Calculated properties

InLiS$_2$ in #166 was studied in DFT-PBEsol, where its formation energy equals -0.93 eV per atom.
Within DFT-HSE06, Bi$_2$CaO$_6$ in #162 is found to have a length of lattice vector a of 5.503 Å, a c of 5.043 Å, a ρ$_{calc}$ of 6.955 g cm⁻³, an average distance from each atom to its closest neighbor of 2.131 Å, a min. Ca–1NN distance of 2.427 Å and a longest Ca–neighbour distance in the first coordination sphere of 2.427 Å.
InGaAlSb3 in Cm was studied in DFT-PBEsol (remark: doubtful: the gap is so narrow that the bands may be inverted), where its average electron effective mass equals 0.02 m₀.
AuCoFe$_3$Ti in #160 was studied in DFT-PBEsol (remark: doubtful), where its enthalpy of mixing ΔH$_{mix}$ from the F$\bar{4}$3m end members TiCo$_4$Au and TiFe$_4$Au equals -22.92 meV/atom, its Poisson's ratio from the Hill-averaged bulk and shear moduli equals 0.281, its longitudinal sound velocity v$_l$ (polycrystalline) equals 5.648 km/s, its isotropic aggregate V$_S$ equals 3.117 km/s and its θ$_D$^el equals 447.1 K.
Within rVV10, ordered Al$_2$Se$_{1.5}$S$_{1.5}$ in #8 (remark: doubtful) is found to have a directionally averaged hole effective mass (harmonic mean) of 0.712 m₀.
MgAl in Cmcm was studied in DFT-PBEsol (remark: doubtful), where its mean carrier speed at the Fermi energy equals 9.785 10⁵ m/s.
Ru2PdPtO8 in Immm was studied in DFT-r2SCAN (remark: doubtful: the cell and its end members may not have kept one structure), where its enthalpy of mixing ΔH$_{mix}$ from the Cmmm end members RuPdO$_4$ and RuPtO$_4$ equals 6.898 meV/atom.
Within SCAN+rVV10, ordered InSeBr$_{0.5}$I$_{0.5}$ in #8 is found to have a calculated lowest direct bandgap of 1.598 eV.
SnCaSc$_2$O$_6$ in #146 was studied in DFT-PBEsol, where its ε$_s$ equals 15.7.
In$_4$Ba$_3$O$_9$ in #148 was studied in DFT-PBEsol, where its formation energy equals -2.05 eV per atom.
Within DFT-r2SCAN, TlAgTe in #62 (-0.8% equibiaxial strain in (001)) is found to have an E(ε) − E(0) of 0.340 meV/atom and a ⟨σ$_∥$⟩ (tension positive) of -0.245 GPa.
Within DFT-r2SCAN, Li6YLuAs4 in No. 12 is found to have a directionally averaged hole effective mass (harmonic mean) of 0.280 m₀, a max. Γ phonon freq. (computed cell) of 468.9 cm-1 and an enthalpy of mixing ΔH$_{mix}$ from the P$\bar{3}$m1 end members Li$_3$YAs$_2$ and Li$_3$LuAs$_2$ of 1.159 meV/atom.
W$_3$Mo$_3$Nb$_2$Ta$_4$ in #139 was studied in DFT (LDA), where its average DOS within approximately ±0.4 eV of the Fermi level equals 0.730 states/eV per atom.
GaAgSc in #187 was studied in DFT-r2SCAN, where its average DOS within approximately ±0.2 eV of the Fermi level equals 0.681 states/eV per atom and its mean carrier speed at the Fermi energy equals 4.394 10⁵ m/s.
Within DFT-HSE06, cubic Laves phase Co$_2$Nb is found to have an average DOS within approximately ±0.2 eV of the Fermi level of 0.908 states/eV per atom.
AuAgCl$_4$ in #15 was studied in HSE06+D3(BJ), where its lowest zone-center optical phonon frequency (negative if imaginary) equals 27.20 cm-1.
Within SCAN, Ti6AuTe2 in P-62m is found to have an average volume per atom of 18.1 Å³ per atom.
Within r2SCAN+D3(BJ), Ga$_2$ZnMgSr in #119 is found to have an average DOS within approximately ±0.2 eV of the Fermi level of 0.373 states/eV per atom.
Within MS0, ScMgLa2 in Pmm2 is found to have a formation energy of 0.04 eV per atom.
K2ThSnS4 in P2/m was studied in rev-vdW-DF2, where its average volume per atom equals 27.7 Å³ per atom.
GaZnRhIr in #216 (-3% equibiaxial strain in (110)) was studied in DFT-PBEsol, where its lowest zone-center optical phonon frequency (negative if imaginary) equals 155.5 cm-1.
ordered KLu$_2$Ta$_{0.5}$Nb$_{0.5}$O$_6$ in #8 was studied in DFT-PBEsol, where its formation energy equals -3.08 eV per atom.
GaPt$_2$Zr$_2$P in #122 was studied in DFT-PBEsol (remark: doubtful), where its relative permittivity ε$_r$ (electronic contribution, averaged over directions) equals 17.98, its lattice thermal conductivity at 300 K, averaged over x, y and z equals 7.504 W m⁻¹ K⁻¹, its basal-plane (⊥ c) lattice thermal conductivity at T = 300 K equals 7.726 W m⁻¹ K⁻¹, its κ$_L$,c(300 K) equals 7.060 W m⁻¹ K⁻¹, its average lattice thermal conductivity of the isotopically pure crystal at 300 K equals 7.605 W m⁻¹ K⁻¹ and its polarization-averaged long-wavelength refractive index equals 4.241.
Within PET-OMat-S (machine-learned potential), ordered LiMg$_{0.5}$Hg$_{0.5}$N in #160 is found to have an elastic stiffness constant C$_{44}$ of 70.30 GPa, a Poisson's ratio from the Hill-averaged bulk and shear moduli of 0.257, a longitudinal sound velocity v$_l$ (polycrystalline) of 4.921 km/s, an isotropic aggregate V$_S$ of 2.813 km/s and a θ$_D$^el of 405.6 K.